{"formula": "(113) symmetric tilt boundary with tilt axis [1-10] in C11b WSi2", "xc": "r2SCAN meta-GGA", "remark": "not checked against measurements", "grain boundary energy [J/m2]": 2.136, "excess volume per unit interface area [angstrom]": 0.48}
{"formula": "amorphous Al2O3 with 7.2 OH per 100 Å² of surface", "case": "reaction O-H* + SiMe2(NMe2)2 → O-SiMe2(NMe2)* + HNMe2 (SiMe2(NMe2)2 = bis(dimethylamino)dimethylsilane), 1.11 nm² cell", "xc": "r2SCAN+rVV10", "remark": "one patch of a glass that a learned potential made; the slab has a lower form", "d_TS(H–N) of the bond formed in the reaction [angstrom]": 1.19, "d_TS(Si–O) of the bond formed in the reaction [angstrom]": 2.71, "O–H separation at the saddle point for the bond that breaks [angstrom]": 1.28, "Si–N separation at the saddle point for the bond that breaks [angstrom]": 1.84, "lower bound on ν_imag of the transition state [cm^-1]": 202, "zero-point energy correction to the transition-state energy relative to the separated reactants [eV]": 0.06}
{"formula": "HfAl2O5 with an amorphous structure", "case": "one He atom, at one cell's lowest site, centred 2.44 Å from the nearest atom of the undisturbed glass, closest contact He to O 2.51 Å", "xc": "PBE0-D3(BJ) on r2SCAN+rVV10 geometries", "remark": "not checked against measurements; a learned potential made the glass", "E(host + dissolved gas) − E(host) − E(free gas) [eV]": 0.14}
{"formula": "hydroxylated monoclinic-phase HfO2 (-111), OH site density 2.3 per nm² terminal plus 2.3 per nm² bridging", "case": "reaction O-H* + HfCl4 → O-HfCl3* + HCl (first ligand exchange), 1.31 nm² cell", "xc": "ωB97M-V//r2SCAN+rVV10", "remark": "r2SCAN+rVV10 missed its lab check on barriers; a lower path may exist", "ΔE‡ measured from the infinitely separated reactants [eV]": -1.97, "activation energy of the reverse reaction starting from an intermediate [eV]": 1.28}
{"formula": "hexafluorobutadiene adsorbed on amorphous Si3N4 with 4.3 NH2 and 4.3 NH per nm²", "case": "coverage 0.86 per nm², reacted: split into C4F5 (on N) and F (on Si), 1 C-F bond opened", "xc": "RPBE-D3//r2SCAN+rVV10", "remark": "not checked against measurements; one small patch, and a learned potential made the glass; the surface is metastable, as it has a lower form; other products may be lower", "energy change on reactive adsorption of the gas-phase molecule (negative if exothermic) [eV]": -2.33}
{"formula": "the gas-phase reaction SiF4(PMe3) → SiF4 + PMe3", "xc": "CCSD(T)//PBE0-D3(BJ)", "remark": "not checked against measurements", "BDE at 298 K [kJ mol⁻¹]": 5.0}
{"formula": "gallium arsenide", "case": "chromium dopant on a gallium site, net spin 2 μB at charge +1 and 3 μB at charge 0", "xc": "HSE06 hybrid DFT", "remark": "may be a broken-symmetry spin state", "mass-weighted atomic displacement between the relaxed +1 and 0 charge states [amu^½ Å]": 2.68, "peak atomic displacement for the +1/0 charge-state pair [angstrom]": 0.14}
{"formula": "CH3CHCHC(CH3)O adsorbed on the Al-terminated RuAl(100) surface", "xc": "rev-vdW-DF2", "zero-point energy change on adsorption (ΔZPE) [eV]": 0.02, "Bader charge on the adsorbate (net) [e]": -1.64, "change in work function due to adsorption of one adsorbate per 1.07 nm² [eV]": 0.24, "top harmonic vibrational frequency of the adsorbed species [cm^-1]": 3020}
{"formula": "the reaction CH3N(CH3)CH2CHNCH3* → CH3N(CH3)CH2CNCH3* + H* on Si-terminated CoSi2(111)", "xc": "r2SCAN+rVV10//rev-vdW-DF2", "remark": "the same calculation in rev-vdW-DF2 missed its lab check", "intrinsic activation energy of the surface step, from the adsorbed reactant [eV]": 0.39, "transition-state energy referenced to the vapour-phase reactant [eV]": -2.07}
{"formula": "reaction W(s) + WCl6(g) → 2 WCl3(s)", "xc": "r2SCAN+rVV10//rev-vdW-DF2", "remark": "this method missed its lab check, putting depositions too far uphill", "E_elec(products) − E_elec(reactants) [eV]": -1.44, "reaction free energy at 200 °C with each gas at 1 bar [eV]": -0.48, "reaction free energy at 300 °C with each gas at 1 bar [eV]": -0.29, "reaction free energy at 400 °C with each gas at 1 bar [eV]": -0.11}
{"formula": "amorphous phase of In-Ga-Zn-O with 4:2:3 cation stoichiometry", "case": "Zn atom (bonded to 4 O at 1.91 to 2.10 Å), defect-free, quenched sample 3", "xc": "r2SCAN with semicore states", "remark": "such values missed their lab check; a learned potential made the glass", "QCC C_Q for Zn-67 [MHz]": -26.5}
{"formula": "acetone adsorbed on Ir(111), with a quarter layer of O in fcc hollows (2×2)", "case": "coverage 0.98 per nm², intact", "xc": "r2SCAN+rVV10", "substrate deformation energy E_def,sub [eV]": 0.08, "adsorbate distortion energy [eV]": 0.11, "adsorbate-surface interaction energy E_int at the adsorbed geometry [eV]": -1.34, "nonlocal dispersion component of E_ads [eV]": -0.39}
{"formula": "interstitial H near the interface of amorphous Al2O3 on amorphous InGaZn4O7", "case": "3.9 Å into the amorphous InGaZn4O7 from interface 2, bonded to 1 O at charge +1, bonded to 1 In + 1 Zn at charge -1", "xc": "HSE06 hybrid DFT", "remark": "one site in one model; a metastable level; its depth differs with its charge; this method missed its lab check", "E_t − E_v (0/-1), a-InGaZn4O7 [eV]": 1.21, "conduction band minimum of amorphous InGaZn4O7 minus the (0/-1) charge transition level [eV]": 1.26, "E_t − E_v (0/-1), a-Al2O3 [eV]": 1.43, "conduction band minimum of amorphous Al2O3 minus the (0/-1) charge transition level [eV]": 4.01}
{"formula": "MoO2I2(ads) → MoO2I(ads) + I(ads) on Mo(110) at a C precoverage of 8.9 nm⁻²", "case": "1.12 nm² cell", "xc": "rev-vdW-DF2", "remark": "this method missed its lab check on clean surfaces' barriers; the surface itself rearranges; the layer rearranges into a higher form than its reference, and a lower one may exist; it may split as it lands; the layer has a lower arrangement that the search missed; may include a further rebuilding of the surface", "intrinsic activation energy of the surface step, from the adsorbed reactant [eV]": 0.25}
{"formula": "Lu-doped α-PbO2-type TiO2 (2 Lu_Ti + 1 V_O per 8 f.u.)", "case": "lowest arrangement found, stress-free, space group P1", "xc": "r2SCAN+rVV10", "remark": "not checked against measurements; the α-PbO2-type cell is probably only metastable; the α-PbO2-type cell is partly reconstructed; the α-PbO2-type cell's phonons weren't tested", "smallest unit cell dimension [angstrom]": 4.686, "intermediate unit-cell dimension [angstrom]": 5.043, "lattice constant along the longest crystallographic axis [angstrom]": 5.325, "V per formula unit [Å³]": 31.37, "maximum displacement from an ideal lattice site [angstrom]": 0.89}
{"formula": "HfCp(NMe2)3 adsorbed on bare rutile SnO2(110)", "case": "coverage 0.78 per nm², intact", "xc": "r2SCAN+rVV10", "remark": "partly dissociated, with a bond stretched by over 18%; electrons probably enter the slab's conduction band, so it's sensitive to the cell and method; a lower structure may have been missed; at best metastable, as a reacted form is lower in r2SCAN+rVV10", "nonlocal dispersion component of E_ads [eV]": -1.12}
{"formula": "amorphous SiO2 with a monoclinic HfO2(001) overlayer", "case": "Si atom (bonded to 4 O at 1.60 to 1.65 Å; 3.5 Å from the defect's centre; 4.3 Å into the amorphous SiO2 from the interface) at interstitial H (charge +1; 6.7 Å into the amorphous SiO2 from the interface) in a stack", "xc": "r2SCAN ΔSCF on HSE06 geometries", "remark": "atoms' shifts narrowly missed their lab check; one small model of the interface; the frozen core made Si's shifts 12% too large in test molecules", "Si 2p BE shift vs. the same atom without the defect [eV]": 0.81}
{"formula": "gaseous As2", "case": "name: diarsenic", "xc": "ωB97X-D3(BJ)", "distance between the As atoms [angstrom]": 2.063}
{"formula": "cyclo[CCH(O)CH2CH2CCHCH2CH2](ads) + O(ads) → cyclo[CCH(O)CH2CH2CCHCH2CH](ads) + OH(ads) on Rh(211)", "xc": "RPBE//rev-vdW-DF2", "remark": "not checked against measurements", "reaction energy with each species adsorbed separately [eV]": -0.61}
{"formula": "amorphous phase of In-Ga-Zn-O with 4:1:1 cation stoichiometry", "case": "O atom (bonded to 2 In and 1 Ga; 3.83 Å from the defect) at an O vacancy (charge +2; the missing O was bonded to 4 In; nearest metals In at 2.2 Å, In at 2.2 Å, In at 2.7 Å, In at 3.4 Å and In at 3.7 Å)", "xc": "HSE06 on r2SCAN geometries", "remark": "such values missed their lab check; a learned potential made the glass; includes a lasting rearrangement of the glass", "electric quadrupole coupling constant C_Q of the O-17 nucleus [MHz]": 6.70}
{"formula": "H–Si bond scission in adsorbed SiH to give adatoms on fluorine-precovered Ru(0001) (11.8 F atoms/nm²)", "case": "1.02 nm² cell", "xc": "r2SCAN+rVV10//rev-vdW-DF2", "remark": "not checked against measurements; an adsorbed state may be short-lived", "reaction energy with each species adsorbed separately [eV]": 0.68}
{"formula": "bare (110) face of tungsten", "case": "MoF6 adsorbed on a full inhibitor layer of acetic acid (bound by AcOH → C2H3O2* + ½ H2; 7.4 per nm²), 1.48 nm² cell", "xc": "transition-state theory on optB88-vdW//r2SCAN+rVV10", "remark": "not checked against measurements; each molecule is taken to wait as the bound ion; the adsorbed precursor is ionized, so this holds only at about one per cell; with estimated vibrations", "Arrhenius E_des for intact molecular desorption at 400 °C [eV]": 1.49, "log10(k_des/s⁻¹) for molecular desorption at 250 °C": 0.9, "log10(k_des/s⁻¹) for molecular desorption at 400 °C": 4.1, "log10(k_des/s⁻¹) for molecular desorption at 550 °C": 6.2}
{"formula": "OH/H-terminated GaN(10-10) (one OH per surface Ga, one H per surface N)", "case": "etch step *Ga + *OH + HCl(g) → *Ga-Cl + H2O(g) (HCl turning OH into H2O), 0.99 nm² cell", "xc": "rev-vdW-DF2//r2SCAN+rVV10", "remark": "not checked against measurements; a higher saddle may lie on the way; the saddle covers only a later part of the step", "kinetic barrier from the starting point of the reaction pathway [eV]": 0.23, "transition-state energy minus the sum of the isolated reactant energies [eV]": -0.59, "overall reaction barrier, taken as the greatest climb from any state to a later one on the energy profile including desorption [eV]": 0.54}
{"formula": "untwisted (0°) GaSe bilayer with AbbA BccB interlayer registry", "case": "sites lettered from the bottom, anions in capitals, doped by two symmetric gates, carriers at 300 K, atoms held fixed, steps are vacuum above minus below, each extrapolated to the plane midway between the outermost atoms", "xc": "r2SCAN+rVV10", "remark": "this method missed its lab check", "potential step at an electron density of 3×10¹³ cm⁻² [mV]": 0.4}
{"formula": "amorphous phase of In-Ga-Zn-O with 1:1:4 cation stoichiometry", "case": "In atom (with a share of the trapped electrons; neighbours O at 2.12, 2.16, 2.29 and 2.36 Å; nearest metal Zn at 2.80 Å; 4.91 Å from the defect) at an O vacancy holding one H (charge -1; as H on metal; the missing O was bonded to 4 Zn; nearest metals Zn at 1.9 Å, Zn at 2.1 Å, Zn at 2.1 Å, Zn at 2.8 Å and Zn at 3.0 Å)", "xc": "LAK on r2SCAN geometries", "remark": "such values missed their lab check, which had only other elements; a learned potential made the glass; it may ionize in a larger cell; metals trap two of the electrons, and in HSE06 such forms are almost never as stable as charge +1", "indium-115 quadrupolar coupling C_Q [MHz]": -270, "quadrupolar asymmetry": 0.16}
{"formula": "AlCl3 adsorbed on Ge(110), with one H on each top Ge atom", "case": "coverage 0.74 per nm², intact", "xc": "ωB97M-V//r2SCAN+rVV10", "remark": "not checked against measurements", "adsorption energy with respect to 1/2 Al2Cl6(g) [eV]": -0.06}
{"formula": "gaseous RuF3(NH2)⁺", "case": "doublet, cation of: amidotrifluororuthenium", "xc": "ωB97X-D3(BJ)", "Hirshfeld charge on Ru [e]": 1.09, "algebraically smallest Hirshfeld charge of an individual fluorine atom [e]": -0.13, "maximum Hirshfeld atomic charge q_max(F) [e]": -0.12, "total Hirshfeld charge of the coordinated NH2 group [e]": 0.29, "Hirshfeld ρ_s(Ru)": 0.68, "lowest Hirshfeld atomic spin density among the F atoms": 0.09}
{"formula": "aqueous conversion of [SnCl(H2O)3]⁺ (seesaw, singlet) to [SnCl(H2O)4]⁺ (square pyramidal, singlet)", "case": "balanced by liquid water", "xc": "LC-ωPBE-D3(BJ)/SMD//B3LYP-D4 with no outer waters", "remark": "not checked against measurements", "standard Gibbs free energy change at 25 °C [kJ mol⁻¹]": 15.8}
{"formula": "LaRuGe3", "sg": "I4mm", "case": "r2SCAN structure", "xc": "LAK", "(ρ₀λ)_a, constant mean free path [×10⁻¹⁶ Ω m²]": 23.5, "ρλ along the c axis at constant λ [×10⁻¹⁶ Ω m²]": 12.7, "resistivity times electron mean free path (same λ for all states, from the directional mean of the conductivity) [×10⁻¹⁶ Ω m²]": 18.3}
{"formula": "germanium-doped ZrO2 in the polar Pca2_1 phase, Ge on 3.12% of cation sites", "case": "stress-free, one quasi-random Zr31GeO64 cell", "xc": "DFT-LDA", "remark": "not checked against measurements", "polycrystalline bulk modulus in the Hill approximation [GPa]": 218, "shear modulus G (VRH) [GPa]": 105}
{"formula": "hydroxylated bixbyite In2O3(111), with 3.4 bridging OH per nm²", "case": "etch step HCl(g) → Cl (on 1 In) + H (on 1 O) (HCl splitting its H-Cl bond, starting over In and O), 1.78 nm² cell", "xc": "r2SCAN+rVV10", "remark": "charges from the smooth valence density", "net charge of the gas-derived atoms from Bader analysis of the adsorbed product state [e]": -0.03}
{"formula": "the gas-phase reaction MoF5(NHMe) → MoF5 + NHMe", "xc": "a collision-limit estimate on PBE0-D3(BJ)", "remark": "not checked against measurements", "upper bound on log10(k∞/s⁻¹) at 200 °C": -2.7, "upper bound on log10(k∞/s⁻¹) at 300 °C": 1.2, "upper bound on log10(k∞/s⁻¹) at 400 °C": 3.9}